DFT results

PBEsol+DMFT gives L10 CoPt (No. 123) (+2% [001] uniaxial strain) a largest lasting moment of a d shell in the paramagnet of 1.453 μB, a largest instantaneous moment of a d shell of 1.868 μB and a mass enhancement of the quasiparticles of 3.446.